First-principles data

RPBE//r2SCAN+rVV10 predicts that the reaction Si-H* + La(iPrCp)3 → Si-La(iPrCp)2* + iPrCpH (ligand exchange on a hydrogen-ended surface) on Si(100)-(2×1), with one H on each dimer atom (1.18 nm² cell) (remark: not checked against measurements; crowded by its periodic images) has an energy barrier relative to the adsorbed reactants of 1.82 eV, an E<sub>TS</sub> relative to the separated reactants of 2.28 eV and a reverse barrier from the adsorbed products of 0.22 eV.